Computed values

According to ωB97M-V//ωB97X-D3(BJ), gaseous IrCp(vtms) (name: (cyclopentadienyl)(vinyltrimethylsilane)iridium) has a Ir 5d share of the extra electron's orbital in the rearranged anion of 56 %, a C 2p share of the extra electron's orbital in the rearranged anion of 34 % and a root-mean-square radius of the extra electron's orbital in the rearranged anion of 1.9 Å.